## initially bare Mo(110), then modified (added Cl: 4.8 per nm²), recoil ejection of MoCl2 from the surface, kick along the outward normal to the group MoCl2 as a whole with ligands that it shared with its neighbours, which has 10 Mo-Mo and 4 Cl-Mo bonds to the surface and whose Mo lies 1.82 Å below the highest atom, 0.84 nm² cell at 0 K
r²SCAN molecular dynamics results
remark: this method missed its lab check on differences between elements' cohesive energies; the threshold for a recoil of one of its atoms alone could be quite different
critical recoil energy: 9.60 eV
threshold recoil energy normalized to the frozen-atom removal energy: 0.94

## Ta_3/GaN(10-10) (clean surface), lowest-energy isomer identified, without surface reaction
PBEsol results
remark: the same calculation in r2SCAN+rVV10 missed its lab check; the intact adatom is only metastable; rests on an intact structure that is metastable against reacting with the surface; the flat form isn't level
per-atom dissociation energy of the supported cluster into isolated adatoms: 0.17 eV
adatom detachment energy (one atom, final state an isolated adatom): 0.95 eV

## elemental silicon (Si), substitutional S, N_defect = 1E+20 cm-3, zero defect charge
PBEsol (partly with r²SCAN force constants) + T-matrix and Boltzmann transport results
remark: the same calculation in r2SCAN missed its lab check; rough, as its electronic state depends on the k-points; the force constants are rough; sensitive to a small gap between the defect's levels
thermal conductivity (lattice part, 200 K): 76.9 W/(m·K)
thermal conductivity (lattice part, 400 K): 44.2 W/(m·K)
thermal conductivity (lattice part, 600 K): 31.8 W/(m·K)

## amorphous indium gallium zinc oxide with an atomic ratio of In:Ga:Zn = 5:1:3, O atom (bonded to 2 In and 2 Zn; 3.98 Å from the defect) at interstitial H (charge -1; as a hydroxyl; nearest metals Zn at 2.6 Å, Zn at 2.6 Å, In at 2.6 Å, In at 2.6 Å and Ga at 2.7 Å)
r²SCAN results
remark: such values missed their lab check; a learned potential made the glass; metals trap two of the electrons, and in HSE06 such forms are almost never as stable as charge +1; includes a lasting rearrangement of the glass
nuclear quadrupole coupling constant C_Q of ¹⁷O: 2.91 MHz
electric-field-gradient (EFG) asymmetry η: 0.39

## reaction TiCpCl3* + Si* → TiCpCl2* + SiCl* on Si-terminated C54-TiSi2(111) precovered with 8.8 Si per nm², A = 1.82 nm²
RPBE//rev-vdW-DF2 results
remark: the saddle has no imaginary mode on a rigid slab; the surface itself rearranges; the search may have missed a lower arrangement of the layer
activation energy relative to the separately adsorbed reactants: 1.93 eV

## HfO2 (Pca21), F on O's site next to Mg on Hf's site, in its lowest form at each charge
HSE06 results
remark: not checked against measurements
transition level (-/3-) above E_v: 5.79 eV
pressure coefficient of ε(-1/-3) − E_V: 18 meV/GPa
pressure derivative of the (-1/-3) level depth below the conduction-band minimum: -9 meV/GPa

## bixbyite In2O3 (Ia-3), N on O's site next to Zn on In's site, charge +2, spin 1, on the In site with 6 O at a mean 2.19 Å, about C1 symmetry, nucleus: N with 1 O at 1.26 Å and 1 Zn at 2.21 Å, part of the defect and with the most spin
HSE06 results
¹⁴N A-tensor eigenvalue of smallest magnitude: -15.2 MHz
nitrogen-14 hyperfine interaction tensor eigenvalue with the middle absolute value: 34.8 MHz
largest-magnitude principal value of the ¹⁴N hyperfine tensor: 38.0 MHz
core-polarization contribution to the ¹⁴N isotropic hyperfine coupling constant: -33.0 MHz

## amorphous InGaZnO4 with a surface OH density of 6.9 nm⁻², band of the Zn-O stretch of O bonded to Al and two Zn (2 modes per cell) at the reacting site after the step O-H* + O-AlCl2* → (O)2AlCl* + HCl (earlier: AlCl3 monomer binds at O-H and loses Cl as HCl), simulation cell of 1.2 nm²
r²SCAN+rVV10 results
remark: one small patch, and a learned potential made the glass; other bonds also changed, which the equation doesn't show; the product may have lower forms
average length of the stretching bonds: 1.926 Å
interatomic force constant along the bond axis, from the Cartesian Hessian: 8.4 eV/Å²
relative weight of the specified vibration in the band: 64 %

## w-ZnO with 4.17% Ti and 4.17% compensating vacancies on the cation sublattice, zero stress, one Zn44Ti2O48 SQS supercell, coherent switching path through the planar layered-hexagonal structure
r²SCAN+rVV10 results
mean anion shift relative to the cation sublattice: 1.231 Å
effective charge per anion over the polarisation reversal path: -2.00 e

## AlCl3(ads) → AlCl2(ads) + Cl(ads) on Al3Ti(110) (Al termination, F precoverage 15.0 nm⁻²), A = 1.4 nm²
optB88-vdW//rev-vdW-DF2 results
remark: the same calculation in rev-vdW-DF2 missed its lab check on clean surfaces' barriers; the surface itself rearranges; the layer rearranges into a lower form than its reference; an adsorbed state may be short-lived; the saddle has no imaginary mode on a rigid slab; counts from the reactant's rearranged layer; may include a further rebuilding of the surface
reaction barrier measured from the adsorbed reactant: 0.53 eV

## thermal ALD of Co on Co(0001) from Co(iPr-amd)2, then H2O, doses: 10 Pa for 2 s then 100 Pa for 10 s, with 5 s purges, iPr-amd: N,N'-diisopropylacetamidinate
a mean-field microkinetic model on rev-vdW-DF2 (worse than guessing on published processes) results
remark: this model missed its lab check; may miss an oxide, with no Hubbard U; the precursor already loosens a ligand as it lands; the model has no sink for the precursor's carbon, so any that stays limits growth; saturation is unsure, as dense layers rebuild the surface; self-limited growth
net growth per cycle (GPC) of Co at 400 °C: 1.4 atoms/nm²

## cubic scandium(III) oxide, Si incorporated on the O sublattice
DD-RSH-CAM results
shortest Si–O bond length, q = 0: 1.76 Å
Si dopant offset from the lattice site at q = 0: 1.19 Å
shortest Si–O bond length, q = -1: 1.90 Å
Si dopant offset from the lattice site at q = -1: 1.08 Å
shortest Si–Sc bond length, q = -2: 2.38 Å
Si dopant offset from the lattice site at q = -2: 0.75 Å

## pristine (010) facet of Pnma NiSi (smallest lattice constant b), C atom (in C2H6Pt; bonded to 3 H and Pt, and to Ni of the surface) of reacted Pt(MeCp)Me3 (split into C2H6Pt (on Ni and Si), C6H7 (on Ni and Si) and CH3 (on Si)), θ = 0.89 nm⁻²
RPBE ΔSCF on r²SCAN+rVV10 geometries results
remark: not checked against measurements; the thin slab distorts; the surface is metastable, as it has a lower form; other products may be lower
C 1s binding energy plus the adsorbate-free surface's work function, minus the 1s binding energy of C bonded to 3 H and Pt in gas-phase Pt(MeCp)Me3: -1.26 eV

## theta-aluminium oxide, pair made of an Al-site vacancy and N incorporated on the O sublattice, charge 0, spin 1, on the Al site with 4 O at a mean 1.77 Å and the O site with 3 Al at a mean 1.83 Å, about Cs symmetry, nucleus: Al with 6 O at 1.84 to 2.02 Å, 2.64 Å from the atom with the most spin, mean of 2 alike
r²SCAN on HSE06 geometries results
remark: the isotropic part lacks core polarization
²⁷Al Fermi contact coupling A_iso: 23.8 MHz
²⁷Al dipolar hyperfine coupling b (A_∥ = a_iso + 2b): 2.29 MHz

## molybdenum monophosphide (MoP) (P-6m2, #187), added Ta atom, having replaced one Mo by kick-out, that Mo pushed off its site
r²SCAN results
Bader charge on Ta: 1.40 e
Ta site moment, m(Ta): 0 μB
V_rel: 28.1 Å3
minimum Ta-P distance: 2.48 Å
minimum Ta-Mo distance: 3.22 Å

## porous organosilica glass (SiCOH) with Me/Si = 2/3 (simulation cell: Si27C18O45H54), reaction Si-O + H2S → Si-SH + H-O of one molecule with one Si-O bond, pre-reaction complex at one 1.61 Å bond chosen for a low-energy transition state, attacked Si bonded to 4 O, leaving O bonded to 2 Si, Si–O–Si angle 146°
r²SCAN+rVV10 results
remark: the glass is a bond-switching model
q_Bader(attacked Si): 3.27 e
QTAIM charge of the leaving O atom: -1.65 e
AIM charge on the sulfur atom from the reactant molecule: 0.03 e
Bader charge on the transferred H atom: 0.02 e

## ruthenium metal (Ru) (P63/mmc, #194), randomly distributed substitutional Zr on Ru sites, defect-to-lattice-site ratio 3.1:100, frozen ions, orientationally averaged
PBEsol + Kubo-Greenwood results
residual electrical resistivity: 13.1 uOhm cm
concentration-normalised residual resistivity of the defects: 4.2 μΩ cm per % of sites

## gaseous La(C5H4SiMe3)3 (C5H4SiMe3 has SMILES C[Si](C)(C)c1cc[cH-]c1), from the crystal with space group Pbca, 8 formula units per primitive cell
rev-vdW-DF2 results
electric dipole moment: 1.21 D
mean La–C bond distance: 2.838 Å

## initially bare CoSi2(111), ending in a Si-Co-Si trilayer, after adsorbing 12.8 Cl per nm², removal of one surface atom as SiCl4(g), 1.10 nm² cell
rev-vdW-DF2//r²SCAN+rVV10 results
remark: not checked against measurements; a rebuilt layer, which a real surface needn't reach; an upper bound
energy of removal at the most favourable site found, using surface ligands where any are needed: 0.69 eV

## germanium (Ge), substitutional W, total spin moment of 2 μB in the 0 charge state and 1 μB in the -1 charge state
HISS results
remark: the spin is unsure; this method missed its lab check
acceptor level (0/-) above E_v: 0.97 eV
acceptor level (0/-) below E_c: 0.10 eV

## isolated In adatom on an unsupported GaSe monolayer
HSE06 results
remark: not checked against measurements
ΔH_f (neutral, Δμ_In = 0, bulk In reference): 1.75 eV

## gaseous FeI2(CO)3, name: tricarbonyldiiodoiron
binary-encounter-Bethe (BEB) theory on G0W0 levels//ωB97X-D3(BJ) results
remark: not checked against measurements; a ground state's spin is unsure
electron-impact ionisation rate coefficient for Maxwellian electrons at kT = 2 eV: 1.1e-15 m³/s
electron-impact ionisation rate coefficient for Maxwellian electrons at kT = 3 eV: 7.3e-15 m³/s
electron-impact ionisation rate coefficient for Maxwellian electrons at kT = 5 eV: 3.9e-14 m³/s
electron-impact ionisation rate coefficient for Maxwellian electrons at kT = 10 eV: 1.7e-13 m³/s

## beta-Si3N4 (P63/m), vacancy of N next to interstitial H, on the N site with 3 Si neighbours at a mean 1.73 Å, net spin 1 μB at charge +1 and 0 μB at charge 0, in a metastable form at charge 0
HISS results
remark: one charge is never the lowest (negative U); a lower electronic state was found; such values missed their lab check
energy released on relaxing charge state +1 from the equilibrium geometry of charge state 0 to its own: 1.54 eV
Huang–Rhys factor S for relaxation in charge state +1 from the geometry of charge state 0: 38
effective phonon energy ħΩ in charge state +1, along the +1/0 configuration coordinate: 36 meV
energy released on relaxing charge state 0 from the equilibrium geometry of charge state +1 to its own: 1.66 eV
Huang–Rhys factor S for relaxation in charge state 0 from the geometry of charge state +1: 32
effective phonon energy ħΩ in charge state 0, along the +1/0 configuration coordinate: 48 meV

## amorphous indium gallium zinc oxide with an atomic ratio of In:Ga:Zn = 4:1:1, Zn atom (bonded to 5 O; to 6 O without the defect; 3.91 Å from the defect) at an O vacancy (charge +2; the missing O was bonded to 4 In; nearest metals In at 2.0 Å, In at 2.3 Å, In at 2.5 Å, In at 2.6 Å and In at 3.1 Å)
r²SCAN results
remark: such values missed their lab check; a learned potential made the glass; includes a lasting rearrangement of the glass
electric quadrupole interaction constant C_Q(⁶⁷Zn): 9.2 MHz
electric-field-gradient (EFG) asymmetry η: 0.86